Relaxed structures from a DFT study of the reaction O-H* + SnI4 → O-SnI3* + HI (first ligand exchange) on α-cristobalite SiO2(101) with 4.9 single silanols per nm²

They can include metastable forms, forms that only their symmetry keeps from distorting, and reference structures, such as a clean host or a free molecule. Many lattices were held, and may come from another functional. Learned potentials proposed many of the starting structures, and made any amorphous part.

A slab (16 H, 4 I, 64 O, 32 Si and 1 Sn atoms), relaxed in r2SCAN+rVV10 with the first 40 atoms held:
117
Lattice="12.8567 0 0 -2.0524 12.6918 0 0 0 27.5" pbc="T T F"
H 7.08 2.814 6
H 3.353 5.987 6
H -0.375 9.16 6
H 8.755 12.333 6
H 1.73 0.184 6.474
H 10.859 3.357 6.474
H 7.132 6.53 6.474
H 3.405 9.703 6.474
O 5.86 1.102 7.332
O 2.133 4.275 7.332
O 11.262 7.448 7.332
O 7.535 10.621 7.332
Si 6.589 2.542 7.355
Si 2.862 5.715 7.355
Si -0.866 8.888 7.355
Si 8.264 12.061 7.355
Si 2.254 0.294 7.843
O 9.266 0.518 7.774
Si 11.383 3.467 7.843
O 5.539 3.691 7.774
Si 7.656 6.64 7.843
O 1.812 6.864 7.774
Si 3.929 9.813 7.843
O 10.942 10.037 7.774
O 0 2.816 7.898
O 9.129 5.989 7.898
O 5.402 9.162 7.898
O 1.675 12.335 7.898
Si 5.232 0.017 8.345
O 2.383 1.84 8.29
Si 1.505 3.19 8.345
O 11.512 5.013 8.29
Si 10.634 6.363 8.345
O 7.785 8.186 8.29
Si 6.907 9.536 8.345
O 4.058 11.358 8.29
O 7.806 2.577 8.414
O 4.078 5.75 8.414
O 0.351 8.923 8.414
O 9.48 12.096 8.414
Si 9.11 1.723 8.845
O 10.409 2.681 8.864
Si 5.378 4.891 8.854
O 6.679 5.85 8.866
Si 1.65 8.065 8.854
O 2.955 9.019 8.868
Si 10.776 11.237 8.852
O -0.774 12.189 8.867
O 5.251 0.631 9.839
O 1.535 3.831 9.824
O 10.667 7.016 9.818
O 6.903 10.16 9.836
O 8.947 1.144 10.339
O 5.195 4.304 10.349
O 10.538 10.664 10.343
O 1.449 7.491 10.352
O 0.116 2.137 11.24
O 9.169 5.368 11.203
Si 9.978 6.77 11.25
Si 4.592 0.397 11.293
Si 0.872 3.57 11.267
O 5.462 8.537 11.32
Si 6.259 9.949 11.299
O 1.727 11.688 11.284
O 3.587 1.622 11.616
O -0.17 4.76 11.598
O 8.971 7.984 11.583
O 5.257 11.167 11.64
Si 9.433 1.396 11.862
Si 5.676 4.518 11.883
Si 1.914 7.682 11.893
Si 11.057 10.843 11.866
O -0.336 10.188 12.018
O 10.89 0.761 12.14
O 7.15 3.912 12.135
O 3.385 7.059 12.124
O 9.565 2.967 12.21
O 5.785 6.089 12.239
O 2.033 9.241 12.299
O -1.653 12.403 12.262
O 5.748 0.414 12.426
Si 12.446 1.102 12.38
O 2.031 3.608 12.397
Si 8.694 4.319 12.35
O 11.13 6.755 12.386
Si 4.925 7.445 12.39
O 7.436 9.964 12.408
Si 1.183 10.616 12.373
Si -0.408 5.887 12.74
O 8.347 0.665 12.797
Si 3.354 2.748 12.759
O 4.629 3.741 12.841
O 0.865 6.879 12.829
Si 8.748 9.084 12.755
O 10.023 10.075 12.848
Si 5.063 12.309 12.775
O -0.175 1.782 13.845
O 8.933 5.006 13.812
O 1.334 11.332 13.823
O 5.063 8.034 13.907
H 9.847 4.972 14.133
H 0.733 1.734 14.181
O 2.996 2.051 14.187
O -0.774 5.163 14.155
H 5.944 8.265 14.235
O 8.415 8.336 14.161
O 4.961 11.622 14.23
H -0.374 4.303 14.328
H 8.715 7.424 14.262
H 3.502 1.273 14.453
H 1.563 10.76 14.572
H 3.636 8.436 15.061
Sn 5.442 12.166 16.047
I 9.374 1.37 16.091
I 2.363 8.685 16.068
I 5.196 0.377 17.08
I 6.373 9.934 17.158

A slab (16 H, 4 I, 64 O, 32 Si and 1 Sn atoms), relaxed in r2SCAN+rVV10 with the first 40 atoms held:
117
Lattice="12.8567 0 0 -2.0524 12.6918 0 0 0 27.5" pbc="T T F"
H 7.08 2.814 6
H 3.353 5.987 6
H -0.375 9.16 6
H 8.755 12.333 6
H 1.73 0.184 6.474
H 10.859 3.357 6.474
H 7.132 6.53 6.474
H 3.405 9.703 6.474
O 5.86 1.102 7.332
O 2.133 4.275 7.332
O 11.262 7.448 7.332
O 7.535 10.621 7.332
Si 6.589 2.542 7.355
Si 2.862 5.715 7.355
Si -0.866 8.888 7.355
Si 8.264 12.061 7.355
Si 2.254 0.294 7.843
O 9.266 0.518 7.774
Si 11.383 3.467 7.843
O 5.539 3.691 7.774
Si 7.656 6.64 7.843
O 1.812 6.864 7.774
Si 3.929 9.813 7.843
O 10.942 10.037 7.774
O 0 2.816 7.898
O 9.129 5.989 7.898
O 5.402 9.162 7.898
O 1.675 12.335 7.898
Si 5.232 0.017 8.345
O 2.383 1.84 8.29
Si 1.505 3.19 8.345
O 11.512 5.013 8.29
Si 10.634 6.363 8.345
O 7.785 8.186 8.29
Si 6.907 9.536 8.345
O 4.058 11.358 8.29
O 7.806 2.577 8.414
O 4.078 5.75 8.414
O 0.351 8.923 8.414
O 9.48 12.096 8.414
Si 5.378 4.89 8.846
Si 9.11 1.721 8.852
O 10.408 2.681 8.863
O 6.676 5.854 8.868
Si 1.655 8.064 8.856
O 2.955 9.023 8.867
Si 10.774 11.236 8.855
O -0.774 12.186 8.868
O 5.222 0.644 9.834
O 1.527 3.839 9.82
O 10.669 7.017 9.818
O 6.9 10.197 9.814
O 5.185 4.29 10.334
O 10.521 10.657 10.344
O 8.946 1.155 10.351
O 1.523 7.468 10.358
O 9.214 5.339 11.209
Si 4.589 0.442 11.31
O 0.154 2.133 11.259
Si 0.883 3.58 11.274
Si 9.996 6.754 11.255
O 5.457 8.585 11.289
Si 6.244 10.017 11.268
O 1.712 11.738 11.323
O -0.166 4.767 11.609
O 8.958 7.951 11.581
O 5.229 11.201 11.623
O 3.597 1.673 11.655
Si 9.444 1.371 11.881
Si 5.696 4.505 11.853
Si 1.936 7.707 11.908
Si 11.054 10.822 11.866
O -0.336 10.171 11.987
O 10.917 0.759 12.116
O 7.167 3.909 12.088
O 5.83 6.101 12.151
O 9.565 2.94 12.256
O 3.426 7.129 12.252
Si 4.986 7.443 12.303
O 2.047 9.273 12.254
O -1.656 12.376 12.273
O 5.777 0.483 12.401
Si 12.468 1.093 12.39
O 2.049 3.659 12.389
Si 8.709 4.299 12.356
O 11.152 6.774 12.386
O 7.439 10.002 12.352
Si 1.171 10.629 12.374
Si -0.39 5.9 12.749
Si 8.717 9.088 12.707
O 8.397 0.594 12.814
Si 3.366 2.806 12.793
O 4.644 3.804 12.849
O 0.888 6.896 12.829
O 10.025 10.022 12.848
Si 5.045 12.324 12.801
O 8.891 5.026 13.805
O 1.279 11.274 13.849
O -0.156 1.761 13.854
O 5.438 7.998 13.863
H 6.408 8.161 14.06
O 8.196 8.331 14.078
H 0.741 1.702 14.214
O 2.976 2.184 14.235
H 9.757 4.913 14.223
O -0.744 5.208 14.177
O 4.854 11.566 14.198
H 8.614 7.488 14.306
H -0.305 4.381 14.403
H 4.772 8.453 14.565
H 1.578 10.706 14.575
H 3.599 1.67 14.766
I 7.007 2.106 15.678
I 3.379 9.194 15.972
Sn 4.401 12.105 16.061
I 1.921 12.644 17.106
I 6.398 11.378 17.707

A slab (16 H, 4 I, 64 O, 32 Si and 1 Sn atoms), relaxed in r2SCAN+rVV10 with the first 40 atoms held:
117
Lattice="12.8567 0 0 -2.0524 12.6918 0 0 0 27.5" pbc="T T F"
H 7.08 2.814 6
H 3.353 5.987 6
H -0.375 9.16 6
H 8.755 12.333 6
H 1.73 0.184 6.474
H 10.859 3.357 6.474
H 7.132 6.53 6.474
H 3.405 9.703 6.474
O 5.86 1.102 7.332
O 2.133 4.275 7.332
O 11.262 7.448 7.332
O 7.535 10.621 7.332
Si 6.589 2.542 7.355
Si 2.862 5.715 7.355
Si -0.866 8.888 7.355
Si 8.264 12.061 7.355
Si 2.254 0.294 7.843
O 9.266 0.518 7.774
Si 11.383 3.467 7.843
O 5.539 3.691 7.774
Si 7.656 6.64 7.843
O 1.812 6.864 7.774
Si 3.929 9.813 7.843
O 10.942 10.037 7.774
O 0 2.816 7.898
O 9.129 5.989 7.898
O 5.402 9.162 7.898
O 1.675 12.335 7.898
Si 5.232 0.017 8.345
O 2.383 1.84 8.29
Si 1.505 3.19 8.345
O 11.512 5.013 8.29
Si 10.634 6.363 8.345
O 7.785 8.186 8.29
Si 6.907 9.536 8.345
O 4.058 11.358 8.29
O 7.806 2.577 8.414
O 4.078 5.75 8.414
O 0.351 8.923 8.414
O 9.48 12.096 8.414
Si 10.778 11.239 8.85
Si 9.108 1.72 8.854
O 10.41 2.676 8.866
Si 5.377 4.894 8.858
O 6.682 5.846 8.867
Si 1.646 8.066 8.852
O 2.956 9.014 8.87
O -0.773 12.192 8.867
O 5.247 0.63 9.839
O 1.544 3.836 9.82
O 10.661 7.002 9.824
O 6.964 10.147 9.835
O 1.4 7.504 10.347
O 10.555 10.668 10.341
O 8.927 1.154 10.357
O 5.18 4.359 10.375
O 0.124 2.122 11.208
O 9.226 5.313 11.23
O 5.498 8.476 11.245
Si 4.615 0.36 11.299
Si 0.88 3.553 11.257
Si 10.002 6.737 11.269
Si 6.311 9.881 11.28
O 1.773 11.638 11.281
O -0.162 4.735 11.602
O 8.979 7.932 11.621
O 5.286 11.093 11.585
O 3.605 1.569 11.66
Si 9.42 1.351 11.89
Si 5.657 4.532 11.915
Si 1.902 7.656 11.876
Si 11.071 10.851 11.864
O 3.38 7.016 12.011
O -0.321 10.197 12.023
O 10.899 0.75 12.118
O 7.137 3.934 12.127
O 9.509 2.911 12.296
Si 4.893 7.461 12.348
O 2.038 9.202 12.335
O -1.635 12.41 12.265
O 5.8 0.364 12.4
Si 12.451 1.103 12.361
O 2.043 3.578 12.381
Si 8.685 4.297 12.379
O 5.738 6.085 12.379
O 11.169 6.741 12.387
O 7.446 9.876 12.426
Si 1.202 10.589 12.384
Si 5.084 12.213 12.734
O 8.386 0.538 12.83
Si 3.354 2.718 12.774
Si -0.388 5.854 12.754
O 0.894 6.84 12.845
Si 8.795 9.047 12.791
O 10.028 10.094 12.832
O 4.631 3.709 12.859
O 5.009 8.298 13.749
O -0.18 1.814 13.813
O 8.872 5.008 13.835
O 1.331 11.301 13.838
H 4.991 10.457 14.096
H 0.719 1.751 14.17
O 2.965 2.059 14.21
H 9.773 5.015 14.189
O -0.736 5.124 14.166
O 8.685 8.344 14.241
O 4.884 11.421 14.153
H -0.437 4.212 14.276
H 8.524 7.394 14.265
H 3.499 1.324 14.531
H 1.854 10.876 14.53
H 4.746 7.885 14.577
I 6.344 1.698 15.803
I 7.619 11.283 16.205
I 3.288 10.08 16.783
Sn 5.153 12.074 16.873
I 5.261 12.591 19.522

A slab (16 H, 4 I, 64 O, 32 Si and 1 Sn atoms), relaxed in r2SCAN+rVV10 with the first 40 atoms held:
117
Lattice="12.8567 0 0 -2.0524 12.6918 0 0 0 27.5" pbc="T T F"
H 7.08 2.814 6
H 3.353 5.987 6
H -0.375 9.16 6
H 8.755 12.333 6
H 1.73 0.184 6.474
H 10.859 3.357 6.474
H 7.132 6.53 6.474
H 3.405 9.703 6.474
O 5.86 1.102 7.332
O 2.133 4.275 7.332
O 11.262 7.448 7.332
O 7.535 10.621 7.332
Si 6.589 2.542 7.355
Si 2.862 5.715 7.355
Si -0.866 8.888 7.355
Si 8.264 12.061 7.355
Si 2.254 0.294 7.843
O 9.266 0.518 7.774
Si 11.383 3.467 7.843
O 5.539 3.691 7.774
Si 7.656 6.64 7.843
O 1.812 6.864 7.774
Si 3.929 9.813 7.843
O 10.942 10.037 7.774
O 0 2.816 7.898
O 9.129 5.989 7.898
O 5.402 9.162 7.898
O 1.675 12.335 7.898
Si 5.232 0.017 8.345
O 2.383 1.84 8.29
Si 1.505 3.19 8.345
O 11.512 5.013 8.29
Si 10.634 6.363 8.345
O 7.785 8.186 8.29
Si 6.907 9.536 8.345
O 4.058 11.358 8.29
O 7.806 2.577 8.414
O 4.078 5.75 8.414
O 0.351 8.923 8.414
O 9.48 12.096 8.414
Si 5.378 4.89 8.845
Si 9.11 1.721 8.853
O 10.408 2.681 8.863
O 6.676 5.854 8.868
Si 1.655 8.064 8.856
O 2.955 9.023 8.867
Si 10.774 11.236 8.855
O -0.774 12.186 8.868
O 5.222 0.644 9.834
O 1.527 3.837 9.821
O 10.67 7.017 9.818
O 6.902 10.199 9.814
O 5.185 4.289 10.331
O 10.521 10.655 10.344
O 8.946 1.158 10.354
O 1.525 7.469 10.359
O 9.211 5.342 11.209
Si 4.589 0.446 11.309
O 0.147 2.137 11.261
Si 0.88 3.581 11.275
Si 9.997 6.756 11.254
O 5.454 8.593 11.286
Si 6.245 10.023 11.267
O 1.707 11.745 11.323
O -0.165 4.773 11.607
O 8.959 7.954 11.578
O 5.235 11.21 11.622
O 3.602 1.682 11.652
Si 5.696 4.51 11.848
Si 9.442 1.374 11.885
Si 1.937 7.711 11.909
Si 11.052 10.822 11.867
O -0.337 10.173 11.993
O 10.913 0.761 12.122
O 7.166 3.911 12.088
O 5.834 6.108 12.136
O 9.564 2.945 12.259
O 3.428 7.134 12.254
Si 4.988 7.447 12.298
O 2.046 9.277 12.253
O -1.659 12.377 12.269
O 5.775 0.483 12.4
Si 12.465 1.094 12.392
O 2.044 3.657 12.392
Si 8.706 4.302 12.356
O 11.151 6.777 12.386
O 7.439 10.004 12.353
Si 1.17 10.634 12.374
Si -0.389 5.904 12.749
Si 8.716 9.089 12.705
O 8.393 0.603 12.821
Si 3.368 2.813 12.792
O 4.64 3.82 12.846
O 0.888 6.9 12.829
O 10.024 10.022 12.849
Si 5.044 12.327 12.805
O 8.886 5.034 13.804
O 1.287 11.288 13.845
O -0.155 1.757 13.857
O 5.454 7.993 13.858
H 6.428 8.154 14.05
O 8.193 8.325 14.074
H 0.741 1.691 14.219
O 2.993 2.189 14.237
H 9.746 4.913 14.231
O -0.741 5.212 14.176
O 4.854 11.564 14.199
H 8.605 7.477 14.293
H -0.296 4.389 14.407
H 4.795 8.448 14.562
H 1.513 10.714 14.591
H 3.648 1.73 14.779
I 6.851 2.11 15.642
I 3.399 9.177 15.978
Sn 4.349 12.086 16.056
I 1.875 12.571 17.154
I 6.375 11.459 17.709

A slab (16 H, 4 I, 64 O, 32 Si and 1 Sn atoms), relaxed in r2SCAN+rVV10 with the first 40 atoms held:
117
Lattice="12.8567 0 0 -2.0524 12.6918 0 0 0 27.5" pbc="T T F"
H 7.08 2.814 6
H 3.353 5.987 6
H -0.375 9.16 6
H 8.755 12.333 6
H 1.73 0.184 6.474
H 10.859 3.357 6.474
H 7.132 6.53 6.474
H 3.405 9.703 6.474
O 5.86 1.102 7.332
O 2.133 4.275 7.332
O 11.262 7.448 7.332
O 7.535 10.621 7.332
Si 6.589 2.542 7.355
Si 2.862 5.715 7.355
Si -0.866 8.888 7.355
Si 8.264 12.061 7.355
Si 2.254 0.294 7.843
O 9.266 0.518 7.774
Si 11.383 3.467 7.843
O 5.539 3.691 7.774
Si 7.656 6.64 7.843
O 1.812 6.864 7.774
Si 3.929 9.813 7.843
O 10.942 10.037 7.774
O 0 2.816 7.898
O 9.129 5.989 7.898
O 5.402 9.162 7.898
O 1.675 12.335 7.898
Si 5.232 0.017 8.345
O 2.383 1.84 8.29
Si 1.505 3.19 8.345
O 11.512 5.013 8.29
Si 10.634 6.363 8.345
O 7.785 8.186 8.29
Si 6.907 9.536 8.345
O 4.058 11.358 8.29
O 7.806 2.577 8.414
O 4.078 5.75 8.414
O 0.351 8.923 8.414
O 9.48 12.096 8.414
Si 1.645 8.065 8.848
Si 10.777 11.239 8.848
Si 9.106 1.717 8.861
O 10.409 2.673 8.867
Si 5.379 4.897 8.86
O 6.683 5.85 8.867
O 2.957 9.011 8.871
O -0.773 12.189 8.867
O 5.235 0.626 9.844
O 1.538 3.823 9.827
O 10.653 6.986 9.831
O 7.002 10.176 9.819
O 1.402 7.48 10.335
O 10.536 10.65 10.327
O 8.912 1.143 10.359
O 5.185 4.411 10.394
O 5.519 8.462 11.141
O 0.129 2.094 11.218
O 9.29 5.229 11.243
Si 6.327 9.883 11.237
Si 4.614 0.365 11.315
Si 0.883 3.527 11.269
Si 10.01 6.683 11.276
O 1.722 11.668 11.277
O -0.158 4.712 11.62
O 8.95 7.848 11.633
O 5.247 11.021 11.565
O 3.657 1.603 11.709
Si 9.391 1.272 11.907
Si 5.659 4.576 11.938
Si 1.875 7.67 11.865
Si 11.043 10.81 11.854
O 3.373 7.058 12.026
O -0.35 10.144 12.007
O 10.895 0.723 12.096
O 7.134 3.99 12.147
Si 4.891 7.486 12.238
O 2.024 9.222 12.276
O -1.655 12.364 12.266
O 5.802 0.29 12.406
Si 12.445 1.068 12.362
O 9.43 2.821 12.367
O 2.04 3.554 12.393
Si 8.699 4.256 12.411
O 5.737 6.144 12.414
O 11.18 6.729 12.391
O 7.416 9.808 12.418
Si 1.162 10.595 12.353
O 8.408 0.364 12.812
Si 3.376 2.749 12.823
Si -0.381 5.84 12.763
O 0.897 6.837 12.838
Si 8.772 8.981 12.789
O 10 10.031 12.804
Si 5.05 12.097 12.775
O 4.619 3.787 12.876
O 4.986 8.435 13.68
H 5.04 9.454 13.693
O -0.19 1.763 13.819
O 8.913 4.995 13.848
O 1.327 11.323 13.79
O 4.813 11.157 14.088
H 0.692 1.67 14.208
H 9.804 4.953 14.224
O -0.729 5.135 14.185
O 8.609 8.3 14.24
O 3.007 2.141 14.275
H 8.593 7.336 14.289
H -0.358 4.26 14.356
H 4.323 8.276 14.475
H 1.106 10.85 14.602
H 3.689 1.72 14.816
I 6.667 1.671 15.539
I 2.972 8.882 16.036
Sn 4.115 11.648 15.977
I 1.714 12.317 17.201
I 6.162 11.013 17.596

A slab (16 H, 4 I, 64 O, 32 Si and 1 Sn atoms), relaxed in r2SCAN+rVV10 with the first 40 atoms held:
117
Lattice="12.8567 0 0 -2.0524 12.6918 0 0 0 27.5" pbc="T T F"
H 7.08 2.814 6
H 3.353 5.987 6
H -0.375 9.16 6
H 8.755 12.333 6
H 1.73 0.184 6.474
H 10.859 3.357 6.474
H 7.132 6.53 6.474
H 3.405 9.703 6.474
O 5.86 1.102 7.332
O 2.133 4.275 7.332
O 11.262 7.448 7.332
O 7.535 10.621 7.332
Si 6.589 2.542 7.355
Si 2.862 5.715 7.355
Si -0.866 8.888 7.355
Si 8.264 12.061 7.355
Si 2.254 0.294 7.843
O 9.266 0.518 7.774
Si 11.383 3.467 7.843
O 5.539 3.691 7.774
Si 7.656 6.64 7.843
O 1.812 6.864 7.774
Si 3.929 9.813 7.843
O 10.942 10.037 7.774
O 0 2.816 7.898
O 9.129 5.989 7.898
O 5.402 9.162 7.898
O 1.675 12.335 7.898
Si 5.232 0.017 8.345
O 2.383 1.84 8.29
Si 1.505 3.19 8.345
O 11.512 5.013 8.29
Si 10.634 6.363 8.345
O 7.785 8.186 8.29
Si 6.907 9.536 8.345
O 4.058 11.358 8.29
O 7.806 2.577 8.414
O 4.078 5.75 8.414
O 0.351 8.923 8.414
O 9.48 12.096 8.414
Si 10.778 11.239 8.849
Si 9.108 1.72 8.855
O 10.409 2.676 8.866
Si 5.377 4.894 8.858
O 6.682 5.846 8.867
Si 1.646 8.066 8.852
O 2.956 9.014 8.87
O -0.772 12.192 8.867
O 5.249 0.631 9.839
O 1.544 3.835 9.821
O 10.659 7.001 9.825
O 6.965 10.146 9.835
O 1.401 7.507 10.349
O 10.554 10.668 10.34
O 8.927 1.153 10.358
O 5.179 4.359 10.375
O 0.117 2.125 11.208
O 9.225 5.313 11.233
O 5.497 8.476 11.245
Si 4.615 0.361 11.297
Si 0.879 3.553 11.257
Si 10.001 6.737 11.27
Si 6.311 9.881 11.279
O 1.773 11.638 11.277
O -0.16 4.738 11.602
O 8.978 7.933 11.621
O 5.287 11.094 11.581
O 3.604 1.568 11.657
Si 9.418 1.349 11.892
Si 5.655 4.533 11.915
Si 1.901 7.659 11.879
Si 11.07 10.853 11.862
O 3.378 7.019 12.016
O -0.321 10.198 12.02
O 10.896 0.749 12.124
O 7.134 3.934 12.128
O 9.506 2.91 12.297
Si 4.892 7.463 12.349
O 2.036 9.206 12.34
O -1.635 12.413 12.263
O 5.798 0.365 12.401
Si 12.448 1.103 12.362
O 2.04 3.575 12.382
Si 8.683 4.296 12.381
O 5.735 6.086 12.379
O 11.169 6.743 12.388
O 7.444 9.874 12.427
Si 1.201 10.593 12.381
Si 5.081 12.211 12.734
O 8.383 0.537 12.832
Si 3.352 2.715 12.772
Si -0.389 5.856 12.754
O 0.893 6.843 12.847
Si 8.797 9.049 12.79
O 10.027 10.097 12.83
O 4.628 3.708 12.858
O 5.012 8.302 13.749
O -0.18 1.814 13.813
O 8.866 5.004 13.839
O 1.329 11.314 13.831
H 4.987 10.45 14.086
O 4.879 11.414 14.149
H 0.72 1.752 14.169
O 2.968 2.051 14.207
H 9.768 5.022 14.19
O -0.737 5.125 14.166
O 8.698 8.349 14.243
H -0.44 4.212 14.274
H 8.496 7.407 14.273
H 3.486 1.294 14.507
H 1.834 10.881 14.531
H 4.717 7.903 14.573
I 6.329 1.657 15.851
I 7.56 11.192 16.252
I 3.234 10.032 16.758
Sn 5.105 12.017 16.911
I 5.185 12.483 19.568

A slab (16 H, 4 I, 64 O, 32 Si and 1 Sn atoms), relaxed in r2SCAN+rVV10 with the first 40 atoms held:
117
Lattice="12.8567 0 0 -2.0524 12.6918 0 0 0 27.5" pbc="T T F"
H 7.08 2.814 6
H 3.353 5.987 6
H -0.375 9.16 6
H 8.755 12.333 6
H 1.73 0.184 6.474
H 10.859 3.357 6.474
H 7.132 6.53 6.474
H 3.405 9.703 6.474
O 5.86 1.102 7.332
O 2.133 4.275 7.332
O 11.262 7.448 7.332
O 7.535 10.621 7.332
Si 6.589 2.542 7.355
Si 2.862 5.715 7.355
Si -0.866 8.888 7.355
Si 8.264 12.061 7.355
Si 2.254 0.295 7.843
O 9.267 0.518 7.773
Si 11.383 3.467 7.843
O 5.539 3.691 7.773
Si 7.656 6.64 7.843
O 1.812 6.864 7.773
Si 3.929 9.813 7.843
O 10.941 10.037 7.773
O 0 2.816 7.898
O 9.129 5.989 7.898
O 5.402 9.162 7.898
O 1.675 12.335 7.898
Si 5.232 0.017 8.345
O 2.383 1.84 8.29
Si 1.505 3.19 8.345
O 11.512 5.013 8.29
Si 10.634 6.363 8.345
O 7.785 8.186 8.29
Si 6.907 9.536 8.345
O 4.058 11.358 8.29
O 7.806 2.577 8.414
O 4.078 5.75 8.414
O 0.351 8.923 8.414
O 9.481 12.096 8.414
Si 9.106 1.719 8.855
O 10.408 2.675 8.865
Si 5.378 4.891 8.851
O 6.679 5.849 8.866
Si 1.652 8.064 8.854
O 2.953 9.023 8.866
Si 10.781 11.239 8.852
O -0.774 12.195 8.866
O 5.235 0.668 9.822
O 1.517 3.839 9.82
O 10.657 7.009 9.822
O 6.915 10.179 9.826
O 5.186 4.3 10.343
O 1.476 7.472 10.349
O 10.591 10.663 10.349
O 8.918 1.149 10.356
O 0.053 2.193 11.249
O 9.18 5.357 11.23
O 5.427 8.544 11.245
Si 4.56 0.443 11.267
Si 0.838 3.611 11.261
Si 9.969 6.772 11.256
Si 6.231 9.952 11.265
O 1.718 11.72 11.25
O 3.548 1.655 11.608
O -0.178 4.825 11.585
O 8.948 7.984 11.575
O 5.23 11.173 11.6
Si 9.385 1.372 11.894
Si 5.656 4.531 11.877
Si 1.927 7.71 11.889
Si 11.055 10.887 11.886
O 7.126 3.926 12.144
O -0.335 10.272 12.148
O 10.854 0.763 12.157
O 5.78 6.105 12.212
O 3.394 7.102 12.185
O 2.046 9.285 12.213
O 9.506 2.941 12.261
O -1.682 12.454 12.251
O 5.729 0.471 12.386
Si 12.403 1.144 12.387
O 2.001 3.649 12.386
Si 8.672 4.317 12.375
O 11.119 6.8 12.394
Si 4.949 7.477 12.376
O 7.389 9.955 12.397
Si 1.214 10.657 12.374
Si -0.41 5.94 12.743
Si 8.721 9.099 12.728
Si 4.995 12.298 12.746
O 8.324 0.595 12.839
Si 3.317 2.783 12.753
O 4.599 3.768 12.835
O 0.857 6.942 12.831
O 9.981 10.109 12.818
O -0.213 1.82 13.85
O 8.901 5.015 13.832
O 5.23 8.121 13.848
O 1.459 11.308 13.847
H 6.153 8.105 14.146
H 2.385 11.348 14.136
H 0.694 1.769 14.19
O 2.933 2.105 14.18
H 9.805 4.965 14.178
O -0.76 5.212 14.157
O 8.4 8.369 14.151
O 4.619 11.598 14.167
H -0.358 4.352 14.332
H 8.77 7.489 14.295
H 5.018 10.752 14.399
H 3.418 1.338 14.508
I -1.392 9.855 15.876
I 2.842 8.656 16.001
Sn 0.938 10.148 17.149
I 3.764 0.04 17.172
I 0.662 9.4 19.709

A slab (16 H, 4 I, 64 O, 32 Si and 1 Sn atoms), relaxed in r2SCAN+rVV10 with the first 40 atoms held:
117
Lattice="12.8567 0 0 -2.0524 12.6918 0 0 0 27.5" pbc="T T F"
H 7.08 2.814 6
H 3.353 5.987 6
H -0.375 9.16 6
H 8.755 12.333 6
H 1.73 0.184 6.474
H 10.859 3.357 6.474
H 7.132 6.53 6.474
H 3.405 9.703 6.474
O 5.86 1.102 7.332
O 2.133 4.275 7.332
O 11.262 7.448 7.332
O 7.535 10.621 7.332
Si 6.589 2.542 7.355
Si 2.862 5.715 7.355
Si -0.866 8.888 7.355
Si 8.264 12.061 7.355
Si 2.254 0.295 7.843
O 9.267 0.518 7.773
Si 11.383 3.467 7.843
O 5.539 3.691 7.773
Si 7.656 6.64 7.843
O 1.812 6.864 7.773
Si 3.929 9.813 7.843
O 10.941 10.037 7.773
O 0 2.816 7.898
O 9.129 5.989 7.898
O 5.402 9.162 7.898
O 1.675 12.335 7.898
Si 5.232 0.017 8.345
O 2.383 1.84 8.29
Si 1.505 3.19 8.345
O 11.512 5.013 8.29
Si 10.634 6.363 8.345
O 7.785 8.186 8.29
Si 6.907 9.536 8.345
O 4.058 11.358 8.29
O 7.806 2.577 8.414
O 4.078 5.75 8.414
O 0.351 8.923 8.414
O 9.481 12.096 8.414
Si 9.107 1.72 8.853
O 10.408 2.677 8.865
Si 5.379 4.894 8.854
O 6.682 5.848 8.865
Si 1.651 8.065 8.853
O 2.953 9.021 8.866
Si 10.779 11.237 8.854
O -0.774 12.193 8.866
O 5.226 0.651 9.829
O 1.521 3.828 9.826
O 10.651 7.005 9.824
O 6.938 10.183 9.819
O 1.459 7.484 10.349
O 10.576 10.658 10.349
O 8.926 1.147 10.353
O 5.19 4.333 10.36
O 9.193 5.349 11.248
O 5.453 8.524 11.215
Si 6.244 9.939 11.248
Si 4.56 0.428 11.28
O 0.057 2.179 11.257
Si 0.843 3.596 11.267
Si 9.976 6.768 11.266
O 1.7 11.716 11.284
O 3.571 1.658 11.624
O -0.171 4.812 11.588
O 8.958 7.979 11.594
O 5.223 11.15 11.557
Si 9.39 1.359 11.892
Si 5.663 4.557 11.894
Si 1.927 7.707 11.885
Si 11.048 10.87 11.885
O 3.4 7.099 12.139
O -0.345 10.241 12.127
O 10.859 0.753 12.16
O 7.129 3.939 12.153
O 2.047 9.276 12.244
O 9.498 2.925 12.272
O 5.784 6.123 12.272
O -1.677 12.437 12.252
O 5.737 0.436 12.39
Si 12.409 1.126 12.393
O 2.002 3.63 12.396
Si 8.678 4.31 12.39
O 11.135 6.795 12.395
Si 4.942 7.498 12.37
O 7.392 9.956 12.388
Si 1.195 10.64 12.396
Si -0.399 5.93 12.743
Si 8.718 9.098 12.744
Si 5.008 12.261 12.718
O 8.328 0.565 12.818
Si 3.333 2.788 12.764
O 4.607 3.782 12.848
O 0.874 6.925 12.834
O 9.983 10.103 12.837
O 5.157 8.219 13.82
O -0.205 1.792 13.86
O 8.906 4.995 13.852
O 1.377 11.269 13.882
O 4.707 11.497 14.13
H 0.698 1.726 14.204
O 2.971 2.117 14.2
H 9.808 4.941 14.2
O -0.751 5.206 14.16
H 6.057 8.186 14.179
O 8.367 8.377 14.162
H 4.972 10.568 14.195
H 8.753 7.51 14.335
H 2.253 11.207 14.285
H -0.321 4.365 14.354
H 3.583 1.478 14.581
I 6.503 2.052 15.709
I 7.766 11.745 15.955
Sn 5.475 12.633 17.034
I 3.64 10.685 17.313
I 8.104 0.808 19.511
